Calculated properties

Task: estimate the r2SCAN+rVV10 result for Ba2IrGa (space group R3m, no. 160).
Answer: total spin mag. moment incl. SO coupling 0.40 μB per formula unit

Task: estimate the DFT (r2SCAN) result for Ba2FeIr3O12 (space group R-3m).
Answer: total spin mag. moment incl. SO coupling 0.15 μB per formula unit

Q: What does DFT (r2SCAN) give for Ba2Pt3IrO12 (space group C2/m, no. 12)?
A: The total spin mag. moment incl. SO coupling is 0.72 μB per formula unit.

Task: estimate the DFT (r2SCAN) result for Cs2BaPu3O12 (space group P-1).
Answer: total spin mag. moment incl. SO coupling 1.90 μB per formula unit

Task: estimate the DFT (r2SCAN) result for K2HgPu3O12 (space group P-1, no. 2).
Answer: total spin mag. moment incl. SO coupling 1.86 μB per formula unit